clean Ru(0001), reaction Hf(MeCp)2Me2 → Hf(MeCp)Me2* + MeCp* (Hf(MeCp)2Me2 = dimethylbis(methylcyclopentadienyl)hafnium) at a full inhibitor layer of butanethiol (bound by BuSH → C4H9S* + ½ H2; 5.7 per nm²), 1.57 nm² supercell, gas pressure 10 Pa by transition-state theory on rev-vdW-DF2//r2SCAN+rVV10 (remark: not checked against measurements; a surface atom is drawn up, over an unknown barrier; from a constrained structure, not a true saddle; the final products' energy is unknown; the top may be a constrained point on the way into the layer; with estimated vibrations) -> base-10 logarithm of the per-site net rate in s⁻¹ at 150 °C, assuming no competing reactions -81.0, base-10 logarithm of the per-site net rate in s⁻¹ at 250 °C, assuming no competing reactions -66.1, base-10 logarithm of the per-site net rate in s⁻¹ at 350 °C, assuming no competing reactions -56.0
amorphous MoO3 with 4.1 OH per nm² (a model of molybdenum's native oxide), reaction O-H* + MoO2Cl2 → O-MoO2Cl* + HCl at a full inhibitor layer of ethanol (bound by EtOH + OH* → C2H5O* + H2O; 3.4 per nm²), 1.46 nm² cell, gas at 10 Pa by transition-state theory on r2SCAN+rVV10 (remark: not checked against measurements; from a constrained structure, not a true saddle; one patch of a glass that a learned potential made; the separated products may be too high; with estimated vibrations) -> base-10 logarithm of the per-site net rate in s⁻¹ at 250 °C, assuming no competing reactions -2.3, base-10 logarithm of the per-site net rate in s⁻¹ at 400 °C, assuming no competing reactions -2.0, base-10 logarithm of the per-site net rate in s⁻¹ at 550 °C, assuming no competing reactions -1.8
clean distorted cubic-phase TaN(100), reaction HfCp(NMe2)3 → C11H22HfN3* + H* (by C-H scission, on the surface's metal atoms; HfCp(NMe2)3 = (cyclopentadienyl)tris(dimethylamido)hafnium), 1.54 nm² supercell, gas pressure 10 Pa by transition-state theory on rev-vdW-DF2//r2SCAN+rVV10 (remark: this method missed its lab check on sticking probabilities; a structure isn't fully relaxed; includes a rearrangement of the surface; its electronic state is in doubt; the ideal slab's distortion is peculiar to this cell; with estimated vibrations) -> base-10 logarithm of the per-site net rate in s⁻¹ at 150 °C, assuming no competing reactions 1.7, base-10 logarithm of the per-site net rate in s⁻¹ at 250 °C, assuming no competing reactions 3.7, base-10 logarithm of the per-site net rate in s⁻¹ at 350 °C, assuming no competing reactions 4.0, base-10 logarithm of the per-site net rate in s⁻¹ at 450 °C, assuming no competing reactions 4.0
hydroxylated monoclinic HfO<sub>2</sub>(-111) slab with a terminal OH density of 2.3 nm⁻² and a bridging OH density of 2.3 nm⁻², reaction HfCp(NMe2)3 → Hf(C5H5)(NMe2)2* + NMe2* (HfCp(NMe2)3 = (cyclopentadienyl)tris(dimethylamido)hafnium), 1.31 nm² supercell, gas pressure 10 Pa by transition-state theory on ωB97M-V//r2SCAN+rVV10 (remark: r2SCAN+rVV10 missed its lab check on sticking probabilities; the product can fall back, so it assumes a further step that takes 1 s; with estimated vibrations) -> base-10 logarithm of the per-site net rate in s⁻¹ at 150 °C, assuming no competing reactions 4.1, base-10 logarithm of the per-site net rate in s⁻¹ at 250 °C, assuming no competing reactions 3.9, base-10 logarithm of the per-site net rate in s⁻¹ at 350 °C, assuming no competing reactions 1.3, base-10 logarithm of the per-site net rate in s⁻¹ at 450 °C, assuming no competing reactions -1.4
Ru(0001) surface covered by disordered RuO<sub>2</sub> with 3.8 OH/nm² (Ru native-oxide model), reaction C3H9Si* + H2O → C3H10OSi + H* at a full inhibitor layer of (dimethylamino)trimethylsilane (bound by SiMe3(NMe2) + H* → SiC3H9* + C2H7N; 2.5 per nm²), 1.57 nm² supercell, gas pressure 10 Pa by transition-state theory on optB88-vdW//r2SCAN+rVV10 (remark: r2SCAN+rVV10 missed its lab check on layers' densities and losses; a higher saddle may lie on the way; a lower path may exist; its electronic state is in doubt; one patch of a glass that a learned potential made; the loss may only thin the layer; with estimated vibrations) -> base-10 logarithm of the per-site net rate in s⁻¹ at 150 °C, assuming no competing reactions -13.5, base-10 logarithm of the per-site net rate in s⁻¹ at 250 °C, assuming no competing reactions -10.9, base-10 logarithm of the per-site net rate in s⁻¹ at 350 °C, assuming no competing reactions -9.1, base-10 logarithm of the per-site net rate in s⁻¹ at 450 °C, assuming no competing reactions -7.8
bare Cu(111), reaction Ru(tmm)(CO)3 → Ru(tmm)(CO)2* + CO* (Ru(tmm)(CO)3 = tricarbonyl(trimethylenemethane)ruthenium) at a full inhibitor layer of octylphosphonic acid (bound by OctPO3H2 → PC8H18O3* + ½ H2; 5.4 per nm²), less one molecule per cell,, 1.48 nm² cell, gas at 10 Pa by transition-state theory on r2SCAN+rVV10 (remark: not checked against measurements; a structure isn't fully relaxed; a surface atom is drawn up, over an unknown barrier; from a constrained structure, not a true saddle; the final products' energy is unknown; the inhibitors move aside, over an unknown barrier; the reference layer relaxed to a lower form; with estimated vibrations) -> base-10 logarithm of the per-site net rate in s⁻¹ at 150 °C, assuming no competing reactions -44.1, base-10 logarithm of the per-site net rate in s⁻¹ at 250 °C, assuming no competing reactions -35.9, base-10 logarithm of the per-site net rate in s⁻¹ at 350 °C, assuming no competing reactions -30.3
alpha-cristobalite SiO<sub>2</sub>(101) with a surface Cl concentration of 4.9 atoms nm⁻², reaction MoCl5 → MoCl4(Cl)* + Cl* (in which the surface's Si-Cl bond parts, with what it took from the surface in brackets), 1.63 nm² supercell, gas pressure 10 Pa by transition-state theory on optB88-vdW//r2SCAN+rVV10 (remark: r2SCAN+rVV10 missed its lab check on sticking probabilities; the product can fall back, so it assumes a further step that takes 1 s) -> base-10 logarithm of the per-site net rate in s⁻¹ at 150 °C, assuming no competing reactions -12.0, base-10 logarithm of the per-site net rate in s⁻¹ at 250 °C, assuming no competing reactions -10.0, base-10 logarithm of the per-site net rate in s⁻¹ at 350 °C, assuming no competing reactions -9.3, base-10 logarithm of the per-site net rate in s⁻¹ at 450 °C, assuming no competing reactions -9.7
bare TiN(100), reaction Mo(CO)6 → Mo(CO)5* + CO* at a full inhibitor layer of butanoic acid (bound by nPrCOOH → C4H7O2* + ½ H2; 5.6 per nm²), less one molecule per cell,, 1.78 nm² cell, gas at 10 Pa by transition-state theory on r2SCAN+rVV10 (remark: not checked against measurements; a product has no bond to the surface, and might desorb; from a constrained structure, not a true saddle; the product can fall back, so it assumes a further step that takes 1 s; with estimated vibrations) -> base-10 logarithm of the per-site net rate in s⁻¹ at 150 °C, assuming no competing reactions -22.1, base-10 logarithm of the per-site net rate in s⁻¹ at 250 °C, assuming no competing reactions -20.9, base-10 logarithm of the per-site net rate in s⁻¹ at 350 °C, assuming no competing reactions -20.1
β-Si3N4(0001) with 6.0 OH and 6.0 NH per nm², carrying the product of Ru(chd)(CO)3 → Ru(chd)(CO)2* + CO, reaction Ru(chd)(CO)2* + H2 → RuH(CO)2(chd·H)* (and then RuC8H10O2 leaves to the gas), 1.50 nm² cell, gas at 10 Pa by transition-state theory on optB88-vdW//r2SCAN+rVV10 (remark: not checked against measurements; a higher saddle may lie on the way; a lower path may exist; an unconfirmed saddle; an upper limit; the adsorbed and transition states count from slightly different forms of the surface; the reference surface relaxed to a lower form; the saddle may be that of another motion; the slab has a lower form; with estimated vibrations) -> base-10 logarithm of the per-site net rate in s⁻¹ at 150 °C, assuming no competing reactions -8.5, base-10 logarithm of the per-site net rate in s⁻¹ at 250 °C, assuming no competing reactions -6.3, base-10 logarithm of the per-site net rate in s⁻¹ at 350 °C, assuming no competing reactions -4.8, base-10 logarithm of the per-site net rate in s⁻¹ at 450 °C, assuming no competing reactions -3.7
clean W(110), reaction TaCl5 → TaCl4* + Cl* at a full inhibitor layer of aniline (bound by aniline → C6H6N* + ½ H2; 2.7 per nm²), 1.48 nm² supercell, gas pressure 10 Pa by transition-state theory on rev-vdW-DF2//r2SCAN+rVV10 (remark: not checked against measurements; an unconfirmed saddle; the product can fall back, so it assumes a further step that takes 1 s; with estimated vibrations) -> base-10 logarithm of the per-site net rate in s⁻¹ at 250 °C, assuming no competing reactions -4.4, base-10 logarithm of the per-site net rate in s⁻¹ at 400 °C, assuming no competing reactions -6.6, base-10 logarithm of the per-site net rate in s⁻¹ at 550 °C, assuming no competing reactions -7.9
a-TiO2 (4.1 OH nm⁻²) bearing O-Mo(CO)3(cht·H)* from O-H* + Mo(cht)(CO)3 → O-Mo(CO)3(cht·H)*, reaction Mo(CO)3(cht·H)* + H2 → MoH(CO)3(cht·H)* + H* (with that H on an atom that held the fragment), 1.46 nm² surface unit cell, gas-phase pressure of 10 Pa by transition-state theory on r2SCAN+rVV10 (remark: not checked against measurements; a higher saddle may lie on the way; one patch of a glass that a learned potential made; the product can fall back, so it assumes a further step that takes 1 s; with estimated vibrations) -> base-10 logarithm of the per-site net rate in s⁻¹ at 150 °C, assuming no competing reactions -6.3, base-10 logarithm of the per-site net rate in s⁻¹ at 250 °C, assuming no competing reactions -6.2, base-10 logarithm of the per-site net rate in s⁻¹ at 350 °C, assuming no competing reactions -6.2, base-10 logarithm of the per-site net rate in s⁻¹ at 450 °C, assuming no competing reactions -6.2
amorphous Ta<sub>2</sub>O<sub>5</sub> at 4.7 OH per nm² with surface O-MoOCl<sub>3</sub>* formed via O-H* + MoOCl<sub>4</sub> → O-MoOCl<sub>3</sub>* + HCl, reaction MoOCl3* + H2 → MoHOCl2* + HCl, 1.27 nm² supercell, gas pressure 10 Pa by transition-state theory on HSE06-D3(BJ)//r2SCAN+rVV10 (remark: not checked against measurements; a lower path may exist; one patch of a glass that a learned potential made; the precursor's own reaction is doubtful; the slab has a lower form) -> base-10 logarithm of the per-site net rate in s⁻¹ at 150 °C, assuming no competing reactions -9.4, base-10 logarithm of the per-site net rate in s⁻¹ at 250 °C, assuming no competing reactions -7.1, base-10 logarithm of the per-site net rate in s⁻¹ at 350 °C, assuming no competing reactions -5.6, base-10 logarithm of the per-site net rate in s⁻¹ at 450 °C, assuming no competing reactions -4.5